Computed values

amorphous GaZnO_x (Ga/Zn = 2/1), O atom (bonded to 3 Ga; 3.28 Å from the defect) at an O vacancy (charge +2; the missing O was bonded to 3 Ga; nearest metals Ga at 2.0 Å, Ga at 2.5 Å, Ga at 3.1 Å, Ga at 3.5 Å and Ga at 3.5 Å)
functional: LAK on r²SCAN geometries
remark: such values missed their lab check; a learned potential made the glass
nuclear quadrupole coupling constant C_Q of ¹⁷O: 4.41 MHz

amorphous Ga-Zn oxide (Ga:Zn = 5:1), O atom (bonded to 2 Ga and 1 Zn; 2.56 Å from the defect) at interstitial H (charge -1; as H on metal; nearest metals Ga at 1.5 Å, Ga at 2.5 Å, Ga at 2.8 Å, Ga at 2.9 Å and Ga at 2.9 Å)
functional: r2SCAN
remark: such values missed their lab check; a learned potential made the glass; usually not the lowest form at this charge; includes a lasting rearrangement of the glass; the sign means little, as η is near 1
nuclear quadrupole coupling constant C_Q of ¹⁷O: -4.91 MHz
EFG asymmetry parameter η: 0.94